r2SCAN run on Nb3Ir5 (Amm2) finished: density of states N(E) averaged over approximately E_F ± 0.4 eV = 0.629 states/eV per atom, Hill shear modulus = 143.8 GPa, E_Hill = 370.8 GPa, isotropic Poisson ratio (VRH) = 0.289, aggregate compressional wave velocity V_P = 5.380 km s⁻¹, polycrystalline transverse sound velocity = 2.930 km s⁻¹
BEEF-vdW run on ScHf4N5 (C2/m), point defect P_N (site 1 of 3), 1 out of 15 finished: density of states N(E) averaged over approximately E_F ± 0.4 eV = 0.287 states/eV per atom